DFT (r2SCAN) predicts that Ga2Ag2TeS3 (space group C2) has an elastic constant (C11) of 79.7 GPa, an elastic constant (C12) of 48.7 GPa, an elastic constant (C13) of 46.0 GPa, an elastic constant (C22) of 73.4 GPa, an elastic constant (C23) of 51.6 GPa and an elastic constant (C33) of 92.7 GPa.
DFT (r2SCAN) gives Mg2BiYO6 (space group R3) an elastic constant (C11) of 250 GPa, an elastic constant (C12) of 107 GPa, an elastic constant (C13) of 75.1 GPa, an elastic constant (C33) of 193 GPa, an elastic constant (C44) of 78.1 GPa and an elastic constant (C14) of 2.4 GPa.
r2SCAN+rVV10 and r2SCAN predicts that BeH4P2O4 (space group P41212) has an elastic constant (C11) of 38.5 GPa, an elastic constant (C12) of 25.5 GPa, an elastic constant (C13) of 17.5 GPa, an elastic constant (C33) of 24.8 GPa, an elastic constant (C44) of 14.5 GPa and an elastic constant (C66) of 9.2 GPa.
DFT (r2SCAN) gives BeLiN2H5F4 (space group Pna21) an elastic constant (C11) of 67.6 GPa, an elastic constant (C12) of 23.4 GPa, an elastic constant (C13) of 28.4 GPa, an elastic constant (C22) of 45.7 GPa, an elastic constant (C23) of 29.8 GPa and an elastic constant (C33) of 66.8 GPa.
DFT (r2SCAN) gives Ga8O18B4 (space group Cm) an elastic constant (C11) of 207 GPa, an elastic constant (C12) of 112 GPa, an elastic constant (C13) of 102 GPa, an elastic constant (C22) of 347 GPa, an elastic constant (C23) of 104 GPa and an elastic constant (C33) of 175 GPa.
DFT (r2SCAN) predicts that LiSi2N3 (space group Cmc21) has an elastic constant (C11) of 365 GPa, an elastic constant (C12) of 81.5 GPa, an elastic constant (C13) of 70.6 GPa, an elastic constant (C22) of 326 GPa, an elastic constant (C23) of 66.9 GPa and an elastic constant (C33) of 398 GPa.
r2SCAN+rVV10 and r2SCAN predicts that SnCdNa2S4 (space group I-4) has an elastic constant (C16) of -1.1 GPa.
DFT (r2SCAN) predicts that Pr4O4(PO4)Cl (space group Pmn21) has an elastic constant (C11) of 144 GPa, an elastic constant (C12) of 76.7 GPa, an elastic constant (C13) of 80.4 GPa, an elastic constant (C22) of 116 GPa, an elastic constant (C23) of 62.0 GPa and an elastic constant (C33) of 187 GPa.
DFT (r2SCAN) predicts that Cr2AgYO8 (space group I-4) has an elastic constant (C11) of 163 GPa, an elastic constant (C12) of 79.2 GPa, an elastic constant (C13) of 77.8 GPa, an elastic constant (C33) of 149 GPa, an elastic constant (C44) of 38.1 GPa and an elastic constant (C66) of 47.4 GPa.
DFT (r2SCAN) predicts that MoMg2SrN4 (space group Pmn21) has an elastic constant (C11) of 189 GPa, an elastic constant (C12) of 110 GPa, an elastic constant (C13) of 92.4 GPa, an elastic constant (C22) of 126 GPa, an elastic constant (C23) of 53.0 GPa and an elastic constant (C33) of 175 GPa.
r2SCAN+rVV10 and r2SCAN predicts that ZnAg2I4 (space group Pmn21) has an elastic constant (C11) of 21.1 GPa, an elastic constant (C12) of 15.7 GPa, an elastic constant (C13) of 12.3 GPa, an elastic constant (C22) of 30.5 GPa, an elastic constant (C23) of 14.6 GPa and an elastic constant (C33) of 37.7 GPa.
DFT (r2SCAN) gives BiGaNi2Zr2 (space group I-42d) an elastic constant (C11) of 239 GPa, an elastic constant (C12) of 73.1 GPa, an elastic constant (C13) of 70.8 GPa, an elastic constant (C33) of 235 GPa, an elastic constant (C44) of 68.9 GPa and an elastic constant (C66) of 69.9 GPa.
r2SCAN+rVV10 and r2SCAN predicts that Au3NbTe4 (space group P-43m) has an elastic constant (C11) of 61.2 GPa, an elastic constant (C12) of 19.7 GPa and an elastic constant (C44) of 17.1 GPa.
r2SCAN+U and HSE06 gives langasite-type Fe3Sr3SbSi2O14 an elastic constant (C11) of 134 GPa, an elastic constant (C12) of 81.0 GPa, an elastic constant (C13) of 76.7 GPa, an elastic constant (C33) of 196 GPa, an elastic constant (C44) of 42.0 GPa and an elastic constant (C14) of -8.6 GPa.
DFT (r2SCAN) gives Ag3AsS4 (space group Pmn21) an elastic constant (C11) of 62.7 GPa, an elastic constant (C12) of 44.6 GPa, an elastic constant (C13) of 27.4 GPa, an elastic constant (C22) of 75.5 GPa, an elastic constant (C23) of 46.5 GPa and an elastic constant (C33) of 64.3 GPa.
r2SCAN+rVV10 and r2SCAN predicts that SbP5 (space group Cm) has an elastic constant (C46) of 5.7 GPa.
DFT (r2SCAN) gives BaSrZn2O2Te2 (space group P3m1) an elastic constant (C11) of 94.0 GPa, an elastic constant (C12) of 43.6 GPa, an elastic constant (C13) of 26.3 GPa, an elastic constant (C33) of 72.9 GPa, an elastic constant (C44) of 23.0 GPa and an elastic constant (C14) of -2.2 GPa.
DFT (r2SCAN) predicts that Mg2GeSiN4 (space group Pmn21) has an elastic constant (C11) of 370 GPa, an elastic constant (C12) of 90.4 GPa, an elastic constant (C13) of 72.4 GPa, an elastic constant (C22) of 327 GPa, an elastic constant (C23) of 113 GPa and an elastic constant (C33) of 322 GPa.
r2SCAN+U and HSE06 gives MgFeCr4O8 (space group Cm) an elastic constant (C46) of 24.7 GPa.
DFT (r2SCAN) gives ordered In0.125Ga0.875As (space group F-43m) an elastic constant (C11) of 111 GPa, an elastic constant (C12) of 49.4 GPa and an elastic constant (C44) of 55.9 GPa.
DFT (r2SCAN) gives CuLuS2 (space group P3m1) an elastic constant (C11) of 153 GPa, an elastic constant (C12) of 52.1 GPa, an elastic constant (C13) of 48.9 GPa, an elastic constant (C33) of 153 GPa, an elastic constant (C44) of 28.4 GPa and an elastic constant (C14) of 8.8 GPa.
r2SCAN+rVV10 and r2SCAN predicts that CdBeTe2 (space group P-4m2) has an elastic constant (C11) of 84.3 GPa, an elastic constant (C12) of 23.4 GPa, an elastic constant (C13) of 40.9 GPa, an elastic constant (C33) of 79.1 GPa, an elastic constant (C44) of 27.7 GPa and an elastic constant (C66) of 14.5 GPa.
r2SCAN and PBEsol+U gives Sn2MnLa6S14 (space group P3) an elastic constant (C11) of 101 GPa, an elastic constant (C12) of 36.5 GPa, an elastic constant (C13) of 48.2 GPa, an elastic constant (C33) of 70.0 GPa, an elastic constant (C44) of 35.8 GPa and an elastic constant (C14) of -2.9 GPa.
r2SCAN+rVV10 and r2SCAN gives ordered Hg0.25Cd0.75Te (space group I-42m) an elastic constant (C11) of 53.3 GPa, an elastic constant (C12) of 37.8 GPa, an elastic constant (C13) of 37.8 GPa, an elastic constant (C33) of 53.4 GPa, an elastic constant (C44) of 19.4 GPa and an elastic constant (C66) of 19.5 GPa.
r2SCAN+U and HSE06 predicts that V2Ni2SrO8 (space group I41cd) has an elastic constant (C11) of 175 GPa, an elastic constant (C12) of 72.2 GPa, an elastic constant (C13) of 64.5 GPa, an elastic constant (C33) of 150 GPa, an elastic constant (C44) of 55.0 GPa and an elastic constant (C66) of 49.6 GPa.
DFT (r2SCAN) predicts that La2O5Se (space group Pc) has an elastic constant (C46) of -8.7 GPa.
r2SCAN+rVV10 and r2SCAN gives defect chalcopyrite Ga2CdSe4 an elastic constant (C16) of -1.2 GPa.
r2SCAN+U and HSE06 predicts that MnNiP2O7 (space group C2) has an elastic constant (C11) of 243 GPa, an elastic constant (C12) of 72.3 GPa, an elastic constant (C13) of 101 GPa, an elastic constant (C22) of 211 GPa, an elastic constant (C23) of 120 GPa and an elastic constant (C33) of 214 GPa.
r2SCAN+rVV10 and r2SCAN predicts that SnZn2Se4 (space group I-4) has an elastic constant (C11) of 62.5 GPa, an elastic constant (C12) of 37.4 GPa, an elastic constant (C13) of 31.8 GPa, an elastic constant (C33) of 61.9 GPa, an elastic constant (C44) of 32.0 GPa and an elastic constant (C66) of 38.6 GPa.
r2SCAN+rVV10 and r2SCAN gives MgCaBaSb2 (space group Cmc21) an elastic constant (C44) of 18.3 GPa, an elastic constant (C55) of 26.8 GPa and an elastic constant (C66) of 38.5 GPa.
r2SCAN+rVV10 and r2SCAN predicts that Au2GeS3 (space group Cmc21) has an elastic constant (C11) of 20.8 GPa, an elastic constant (C12) of 17.6 GPa, an elastic constant (C13) of 18.5 GPa, an elastic constant (C22) of 61.4 GPa, an elastic constant (C23) of 33.5 GPa and an elastic constant (C33) of 51.6 GPa.
DFT (r2SCAN) predicts that CsAsF4 (space group P21) has an elastic constant (C46) of -0.7 GPa.